Simulation summary

- bare Co(0001), surface Co atom (bonded to 9 Co, and to C and O of the adsorbate; 0.1 Å above the adsorbate-free surface's top heavy atom) beside intact adsorbed butanal, coverage 1.19 per nm²: RPBE ΔSCF on r2SCAN+rVV10 geometries (remark: its lab check passed, but had no case like this; its calibration, in a metal, may not carry over; about the mean of a spin-split line) Co 2p3/2 BE (vs. E_F, one-point calibration to experiment) 778.29 eV